CoCu (space group R-3m), (10-11) surface, 8.5 Å film | PET-OMat-S (machine-learned potential) | E_surf 1.9 J/m^2
Al3Ru2 (space group I4/mmm, no. 139), vanadium-on-Ru substitution, on 1 of 10 sublattice sites | DFT-HSE06 | ΔE_sub 1.4 eV
OsGa2 (space group Fddd) | DFT-PBEsol | calculated largest Eg near the Fermi energy 0.715 eV | calculated energy separation between the highest filled and lowest empty states 0.715 eV
Zr2Ta2MoC5 (space group Imm2), Ge substituting for C (site 2 of 5), 1 in 15 | DFT-PBEsol (remark: doubtful: it relaxed to a cell whose proportions differ from the given one's by over 8%) | D(E) averaged from about 0.4 eV below to about 0.4 eV above EF 0.319 states/eV per atom
GaScO3 (space group R3, no. 146) | DFT-r2SCAN | calculated largest Eg near the Fermi energy 4.715 eV | calculated energy separation between the highest filled and lowest empty states 4.715 eV
In2SrP2 (space group R-3m, no. 166) | DFT-HSE06 | calculated largest Eg near the Fermi energy 0.875 eV | calculated energy separation between the highest filled and lowest empty states 0.875 eV
BiY4As2Se (space group P2/m, no. 10), Ta-on-Y substitution (next to 3 As, 2 Bi and 1 Se), on 1 of 16 sublattice sites | DFT-PBEsol | D(E) averaged from about 0.4 eV below to about 0.4 eV above EF 0.317 states/eV per atom
Ru4YAs2P10 (space group P1, no. 1) | DFT-PBEsol | calculated bandgap energy 0.0 eV
NiSi (nickel monosilicide) (space group Pmmn, no. 59), Sn-on-Si substitution, on 1 of 16 sublattice sites | DFT-r2SCAN | lattice parameter a 3.157 angstrom | lattice parameter b 3.157 angstrom | lattice constant c 4.695 angstrom | mean dopant–neighbour distance over the 6 closest atoms 2.498 angstrom | per-atom volume change ΔV/V0 3.487 %
Al2In2PSb3 (space group Cmm2, no. 35) | DFT-r2SCAN | heat of formation -0.3 eV per atom
PdIrHfSc (space group F-43m, no. 216), (110) surface, thickness t = 11.5 Å | vdW-DF-C09 | calculated bandgap energy 0.0 eV
NiPt2Ta (space group F222, no. 22) | N12 | calculated bandgap energy 0.0 eV